Ba2CaSrTaNbO9 (P3m1) / MACE-MPA-0 (machine-learned potential) / E_f -3.01 eV atom⁻¹